Within ωB97M-V//ωB97X-D3(BJ), gaseous NbH (name: niobium monohydride) (remark: a ground state's spin is unsure) is found to have a ΔE_relax (anion, neutral geometry → anion geometry) of 0.00 eV.
An In atom (bonded to 4 O; to 5 O without the defect; 2.10 Å from the defect) at an O vacancy holding one H (charge +1; as H on metal; the missing O was bonded to 1 In, 1 Ga and 1 Zn; nearest metals In at 2.1 Å, Zn at 2.4 Å, Ga at 3.3 Å, In at 3.5 Å and Zn at 3.7 Å) in low-density amorphous InGaZnO₄ (5.24 g/cm³) was studied in r²SCAN (remark: such values missed their lab check, which had only other elements; a learned potential made the glass; includes a lasting rearrangement of the glass), where its indium-115 quadrupolar coupling C_Q equals -256 MHz and its η (EFG) equals 0.59.
Within DD-PBE0 on HSE06 geometries, F on O's site in HfO2 [Pca21] (charge 0, spin 1/2, on the O site with 3 Hf at a mean 2.10 Å, about C1 symmetry, nucleus: Hf with 7 O at 2.06 to 2.22 Å, 3.38 Å from the atom with the most spin) (remark: this charge is never the stable one; the electron may be partly the host's own) is found to have a Voronoi atomic spin population ρ of 0.021 electrons.
Within r2SCAN on r2SCAN+rVV10 geometries, the reaction Si-N + H2O → Si-OH + H-N of one molecule with one Si-N bond in SiN:H (amorphous, H content 20 at.%, model Si₄₄N₆₂H₂₆) (at one 1.71 Å bond picked as typical, with the attacked Si bonded to 4 N, and the leaving N to 3 Si at angles of 111° and 131° to the bond) (remark: barely checked against measurements; the glass is a bond-switching model; other bonds change too; probably about 0.2 eV too low, to judge by coupled cluster on molecules; the attacked bond doesn't fully break) is found to have a transition-state energy relative to the gas-phase molecule and pristine glass of 2.18 eV and an ETS − E(lowest state of the molecule beside the bond) of 1.53 eV.
Within harmonic transition-state theory on rev-vdW-DF2, CH₃F* dissociation to CH₃* + F* on Si-terminated IrSi(011) (cell axes ordered b < a < c) (remark: this method missed its lab check on barriers; a structure isn't fully relaxed) is found to have a lg(k_fwd/s⁻¹) at 200 °C of 8.5, a lg(k_fwd/s⁻¹) at 300 °C of 9.2, a lg(k_fwd/s⁻¹) at 400 °C of 9.7, a log₁₀(k_−1/s⁻¹), reverse step, per site with θ = 1 for each reacting adsorbate, T = 300 °C of -13.3 and a log10 of the reaction probability per gas-surface collision at 300 °C of -2.8.
Within B2GP-PLYP-D3(BJ)//ωB97X-D3(BJ), the gas-phase ion-pair process e⁻ + Rh(NH₂)₃ → Rh(NH₂)₂⁺ + NH₂⁻ + e⁻ (remark: not checked against measurements; a ground state's spin is unsure) is found to have a thermochemical reaction threshold ΔE(0 K) of 10.35 eV.
the gas-phase dissociation AsMe2(NCO) → AsMe(NCO) + CH3 was studied in ωB97M-V//ωB97X-D3(BJ) (remark: not checked against measurements), where its bond strength (BDE, 0 K) equals 2.71 eV.
Within optB88-vdW//rev-vdW-DF2, SiH₃N(C(CH₃)(NCH₃))(CH₃)* → SiH₂N(C(CH₃)(NCH₃))(CH₃)* + H* on the Ni-terminated δ-Ni₂Si(100) surface (b < a < c) (remark: not checked against measurements) is found to have a reaction energy E_rxn, non-interacting separate adsorbates of -0.18 eV.
Within LAK on r2SCAN geometries, a Ga atom (bonded to 5 O; 3.72 Å from the defect) at interstitial H (charge -1; as a hydroxyl; nearest metals Ga at 2.4 Å, In at 2.5 Å, Ga at 3.0 Å, In at 3.3 Å and Ga at 3.3 Å) in amorphous In-Ga-Zn oxide (In:Ga:Zn = 1:2:1) (remark: such values missed their lab check; a learned potential made the glass; metals trap two of the electrons, and in HSE06 such forms are almost never as stable as charge +1; includes a lasting rearrangement of the glass) is found to have a quadrupole interaction constant C_Q of the ⁷¹Ga nucleus of -21.9 MHz.
B1-phase GaN with Zn occupying 12.5% and Mo occupying 4.17% of cation sites (stress-free, one quasi-random Ga40Zn6Mo2N48 cell) was studied in r2SCAN+rVV10 (remark: this method missed its lab check), where its total energy difference with respect to the wurtzite phase equals 737.2 meV per formula unit.
the reaction Ni(PF₃)* → Ni* + PF₃* on Al/Ni-terminated NiAl(110) was studied in RPBE//rev-vdW-DF2 (remark: this method puts whole depositions too far uphill), where its reaction energy E_rxn, non-interacting separate adsorbates equals 0.50 eV.
The point defect Ta_In in indium phosphide was studied in DD-RSH-CAM, where its r_min(Ta–P), charge state q = +2 equals 2.39 Å, its Ta displacement from the ideal lattice site, charge state +2 equals 0.07 Å, its r_min(Ta–P), charge state q = +1 equals 2.43 Å, its Ta displacement from the ideal lattice site, charge state +1 equals 0.05 Å, its r_min(Ta–P), charge state q = 0 equals 2.45 Å and its Ta displacement from the ideal lattice site, charge state 0 equals 0.03 Å.